Simulation summary

Within optB88-vdW//r2SCAN+rVV10, the reaction Hf(MeCp)2Me2 → Hf(MeCp)Me2* + MeCp* (Hf(MeCp)2Me2 = dimethylbis(methylcyclopentadienyl)hafnium) on bare TiN(100) surface (slab cell with a surface area of 1.78 nm²) (remark: r2SCAN+rVV10 missed its lab check on barriers) is found to have an activation barrier from the adsorbed state of 1.39 eV and a saddle-point energy relative to the isolated reactants of 0.18 eV.

The reaction C8H20NSi* → CH2* + C7H18NSi* at a full inhibitor layer of butyl(dimethylamino)dimethylsilane (bound by SiMe2(nBu)(NMe2) → SiC8H20N* + ½ H2; 1.9 per nm²) on bare Ru(0001) surface (slab cell with a surface area of 1.57 nm²) was studied in optB88-vdW//r2SCAN+rVV10 (remark: r2SCAN+rVV10 missed its lab check on layers' densities and losses; the products may lie far above their lowest places), where its heat of reaction at the DFT energy level (ΔE), to adsorbed products equals -0.10 eV.

The reaction C10H23OSi* + H* → C10H24OSi at a full inhibitor layer of (dimethylamino)dimethyl(octyl)silane (bound by SiMe2(nOct)(NMe2) + H* → SiC10H23* + C2H7N; 2.8 per nm²) on a-SiO₂ (4.1 OH/nm²) (slab cell with a surface area of 1.45 nm²) was studied in HSE06-D3(BJ)//r2SCAN+rVV10 (remark: r2SCAN+rVV10 missed its lab check on layers' densities and losses; a higher saddle may lie on the way; an unconfirmed saddle; one patch of a glass that a learned potential made; the slab has a lower form), where its reaction barrier equals 1.80 eV.

SiH3Cl adsorbed on a-HfO₂ (6.7 OH/nm²) (1.19 nm² periodic slab, gas held at 10 Pa) was studied in transition-state theory on r2SCAN+rVV10 (remark: not checked against measurements; one patch of a glass that a learned potential made), where its log10 θ_eq of the intact molecule at 250 °C, neglecting reactions equals -7.1.

The reaction MoOF3* + H2 → MoHOF2* + HF on native Mo oxide modelled as amorphous MoO₃ at an OH density of 4.1 nm⁻², after the reaction O-H* + MoOF₄ → O-MoOF₃* + HF (slab cell with a surface area of 1.46 nm²) was studied in ωB97M-V//r2SCAN+rVV10 (remark: not checked against measurements; one patch of a glass that a learned potential made; the precursor's own reaction is doubtful), where its overall reaction energy, separated reactants to separated products equals 0.92 eV.

Within transition-state theory on optB88-vdW//r2SCAN+rVV10, the reaction Al(iBu)3 → Al(iBu)2* + iBu* (Al(iBu)3 = triisobutylaluminium) at a full inhibitor layer of aniline (bound by aniline → C6H6N* + ½ H2; 2.7 per nm²), less one molecule per cell, on bare W(110) surface (1.48 nm² periodic slab, gas held at 10 Pa) (remark: not checked against measurements; from a constrained structure, not a true saddle; the product can fall back, so it assumes a further step that takes 1 s; with estimated vibrations) is found to have a common logarithm of the net per-site reaction rate in s⁻¹ at 150 °C, competition from other reactions ignored of -1.0, a common logarithm of the net per-site reaction rate in s⁻¹ at 250 °C, competition from other reactions ignored of -1.0 and a common logarithm of the net per-site reaction rate in s⁻¹ at 350 °C, competition from other reactions ignored of -2.5.

Within rev-vdW-DF2//r2SCAN+rVV10, the reaction [C6H5FN]* + MoCl5 → Cl* + [C6H5FN]MoCl4 at a full inhibitor layer of FC6H4NH2 (bound by FC6H4NH2 + OH* → C6H5NF* + H2O; 3.6 per nm²) on a-Al₂O₃ (7.2 OH/nm²) (slab cell with a surface area of 1.11 nm²) (remark: not checked against measurements; from a constrained structure, not a true saddle; one patch of a glass that a learned potential made; the constraint may raise the top; the slab has a lower form) is found to have a saddle-point energy relative to the isolated reactants of 0.78 eV.

Within rev-vdW-DF2//r2SCAN+rVV10, the reaction MoF6 → MoF5* + F* at a full inhibitor layer of acetic acid (bound by AcOH → C2H3O* + O* + ½ H2; 3.9 per nm²) on bare Mo(110) surface (slab cell with a surface area of 1.54 nm²) (remark: not checked against measurements; other bonds change too) is found to have an energy of the adsorbed products relative to the separated reactants of -1.47 eV.

The reaction O-H* + Ru(EtCp)2 → O-Ru(EtCp)* + EtCpH (Ru(EtCp)2 = bis(ethylcyclopentadienyl)ruthenium) on GaN(0001) with 3/4 ML OH and 1/4 ML H₂O on the top-layer Ga atoms (slab cell with a surface area of 1.05 nm²) was studied in r2SCAN+rVV10 (remark: not checked against measurements; the polar slab has an unscreened field; the slab has a lower form), where its energy of the adsorbed products relative to the separated reactants equals 0.76 eV and its overall reaction energy, separated reactants to separated products equals 0.72 eV.